Calculated properties

compound, space group, case, method, remark, result
Ir(C2H4)2Cp adsorbed on Ir(111) precovered with 5.0 O per nm², -, 1.61 nm² cell, optB88-vdW//rev-vdW-DF2, the same calculation in rev-vdW-DF2 missed its lab check on clean surfaces, formation energy (against Ir(C2H4)2Cp(g)) -1.20 eV; change in adsorption energy from the clean surface (positive if weaker) -0.08 eV
a-TiSi2O6, -, "one HCl molecule, at one cell's bottleneck, in a ring of 1 Ti, 7 Si and 8 O atoms, centred 1.76 Å from the nearest atom of the undisturbed glass, closest contact H to O 1.69 Å", transition-state theory on r2SCAN+rVV10, "not checked against measurements; a learned potential made the glass; bonds of the glass change; for the intact gas, which may also react with the glass; counted from a lower form of the glass; uncertain by an order of magnitude or more; a real film may be far more permeable", "log10 of the permeability in mol/(m s Pa) (that cell's, dilute gas, 200 °C) -40.5; log10 of the permeability in mol/(m s Pa) (that cell's, dilute gas, 400 °C) -33.2; log10 of the permeability in mol/(m s Pa) (that cell's, dilute gas, 900 °C) -25.6"
bare Cu(100) surface, -, "O atom (in CO; bonded to C) of reacted Mo(CO)6 (split into C5MoO5 (on Cu) and CO (on Cu)), coverage 0.99 per nm²", r2SCAN on r2SCAN+rVV10 geometries, other products may be lower, "Bader charge of O (ground state) -1.06 e; Bader charge of O (with the core hole, counting its charge) -0.73 e; adsorbate's gain of Bader electrons with the core hole (which overstates the charge transfer) 1.02"
monoclinic ZrO2, P21/c, "Rh on Zr's site, charge 0, spin 1/2, about C1 symmetry, nucleus: Zr with 7 O at 2.07 to 2.27 Å, 3.61 Å from the atom with the most spin", r2SCAN on HSE06 geometries, hardly checked against measurements for such a metal; the isotropic part is numerically unsure by about 3 MHz; the isotropic part lacks core polarization; in a test radical the isotropic part was over 25% off the all-electron value, isotropic ⁹¹Zr hyperfine coupling a -3.67 MHz
ferroelectric LiTaO3, -, substitutional Fe on the Ta site (Fe_{Ta}), r²SCAN, -, Bader charge of the Fe atom (defect charge +5) 1.92 e; Bader charge of the Fe atom (defect charge +4) 1.91 e; Bader charge of the Fe atom (defect charge +2) 2.01 e; Bader charge of the Fe atom (defect charge +1) 2.00 e; Bader charge of the Fe atom (defect charge 0) 2.00 e; Bader charge of the Fe atom (defect charge -2) 1.90 e
vanadium nitride (VN), P-6m2, "solute Nb atoms, rich limits set by the pure elements or spontaneous vacancies, ignoring other compounds", r²SCAN, this method missed its lab check, "equilibrium activation energy of diffusion by V vacancies, from its most stable site (V-rich) 6.92 eV; equilibrium activation energy of diffusion by V vacancies, from its most stable site (N-rich) 4.21 eV"
the third intermediate in the aqueous cleavage of the Si-O bond of SiF3-OSi(OH)3 (a cluster model of SiO2) by water (helped by F⁻), -, "3 further explicit waters, etchant at 1 mol/L, associative path; at this point: adduct", B3LYP-D4/C-PCM, -, Si-O distance (bond to the leaving group) 1.979 Å
wurtzite GaN, P63mc, "Ca on Ga's site next to interstitial Ga, in its lowest form at each charge", r²SCAN, not checked against measurements, "lowest principal value of the elastic dipole (positive if it expands the crystal) (charge +2, Fermi level at the valence band top) 24.7 eV; middle principal value of the elastic dipole (positive if it expands the crystal) (charge +2, Fermi level at the valence band top) 27.0 eV; highest principal value of the elastic dipole (positive if it expands the crystal) (charge +2, Fermi level at the valence band top) 28.8 eV"
single Cl-for-O substitution in an amorphous oxide with cation composition In:Ga:Zn = 1:1:2, -, "at an O site originally bonded to Ga at 1.88 Å, Zn at 2.02 Å, Zn at 2.07 Å, Zn at 2.08 Å, Fermi level at the conduction band minimum, against ½Cl2 and ½O2", HSE06 (relaxed in HSE06), a learned potential made the glass; not checked against measurements; one site in one model; may include the glass's own relaxation, formation energy (charge +1) 1.49 eV
α-cristobalite SiO2(101) with 4.9 single silanols per nm², -, "reaction O-B(OEt)2* + H2O → O-B(OH)(OEt)* + EtOH (co-reactant's ligand exchange; following O-H* + B(OEt)3 → O-B(OEt)2* + EtOH; the grafted B is bonded to one O of the surface), 1.63 nm² cell", HSE06-D3(BJ)//r2SCAN+rVV10, -, "lowest unoccupied level of the slab (after the step, with any gaseous product gone, relative to vacuum) -1.16 eV"
BAs, F-43m, "interstitial O at the As core of the 30° Shockley partial, Burgers vector 1/6⟨112⟩, line along ⟨110⟩, glide plane (111), core structure: glide set, with its core atoms paired along the line, one defect per 13.5 Å of line", HSE06 on r2SCAN geometries, the same calculation in r2SCAN missed its lab check in Si, "binding energy to the dislocation (positive if they attract, charge 0) 1.78 eV"
amorphous oxide of Ga and Zn in the atomic ratio 1:2, -, "Zn atom (bonded to 4 O; 3.02 Å from the defect) at interstitial H (charge +1; as a hydroxyl; nearest metals Ga at 2.4 Å, Zn at 2.4 Å, Zn at 2.5 Å, Zn at 2.9 Å and Zn at 3.0 Å)", r²SCAN, "not checked against measurements; a learned potential made the glass; includes a lasting rearrangement of the glass; without the cell's charged background, about 0.2 eV higher per unit of positive charge; with the core hole its sign may differ", initial-state Zn 1s binding-energy shift (relative to its element's mean in the defect-free film) 0.10 eV; initial-state Zn 1s binding-energy shift (relative to the same atom without the defect) 0.17 eV